Crystal & Symmetry & Theory & Electron effective mass [m_0] \\
\hline
P2 S6 Sn1 & #146 & DFT-r2SCAN & 0.69 \\